Calculated properties

Q: What does HSE06 give for bismuth at a substitutional site adjacent to gold at a substitutional site (BiSi–AuSi) in silicon (spin magnetic moments of 0 and 1 μB in charge states 0 and -1, respectively) (remark: the spin is unsure)?
A: The generalized coordinate change ΔQ, charge states 0/-1 is 2.36 amu^½ Å and the largest atomic displacement between the 0 and -1 charge states is 0.10 Å.

Q: What does HSE06 give for an oxygen-site vacancy adjacent to magnesium on the hafnium site (VO–MgHf) in monoclinic hafnia (O site, CN = 4 (Hf), d<sub>avg</sub> = 2.20 Å, M = 1 μB (q = -1), 0 μB (q = -2), metastable at q = -1)?
A: The generalized coordinate change ΔQ, charge states -1/-2 is 2.87 amu^½ Å and the largest atomic displacement between the -1 and -2 charge states is 0.11 Å.